First-principles data

CsGa(SeO3)2 (space group C2/m, #12) | HSE06 | high-frequency dielectric constant: 2.95 | n: 1.72 | birefringence magnitude: 0.112 | sub-gap reflectivity R: 0.070 | clamped-ion polarisability: 15.7 Å³ per formula unit